Calculations on the (Cl_O + Fᵢ) complex in baddeleyite (zirconia) (charge +1, spin 1/2, on the O site with 3 Zr at a mean 2.09 Å, about C1 symmetry, nucleus: O with 3 Zr at 2.18 to 2.37 Å and 1 Cl at 2.21 Å, with the most spin) with HSE06 (remark: this charge is never the stable one) yield a ¹⁷O isotropic hyperfine coupling constant of -54.2 MHz, an anisotropic ¹⁷O hyperfine coupling constant b (A∥ = a + 2b) of -107 MHz, a quadrupolar coupling constant χ of oxygen-17 of -10.3 MHz, an electric field gradient asymmetry parameter of 0.18, a spin density integrated over the atom's Voronoi cell of 0.667 electrons and a site-projected net spin of s character (PAW sphere) of 0.011 electrons.

Calculations on the (Sn_Hf + Oᵢ) complex in m-hafnium oxide (charge -1, spin 1/2, about C1 symmetry, nucleus: O with 3 Hf at 2.04 to 2.14 Å, 2.5 Å from the atom with the most spin) with PBEsol on HSE06 geometries (remark: this charge is never the stable one) yield a ¹⁷O isotropic hyperfine coupling constant of -6.89 MHz, an anisotropic ¹⁷O hyperfine coupling constant b (A∥ = a + 2b) of -7.92 MHz, a quadrupolar coupling constant χ of oxygen-17 of 0.71 MHz and a spin density integrated over the atom's Voronoi cell of 0.048 electrons.